Computed values

When a S dopant on a Te site (site 1 of 4) in rhombohedral Cd7 Se3 Te4 (R3m) (site fraction 1/12) is calculated with DFT (LDA) (remark: doubtful: it includes the strain energy of another functional's geometry), the ΔE_sub is -1.07 eV.
When a 2D form of tetragonal Ni5 Se2 Si1 (I4/mmm) (1-layer-thick film) is calculated with HSE06+D3(BJ), the average DOS within approximately ±0.2 eV of the Fermi level is 0.405 states/eV per atom.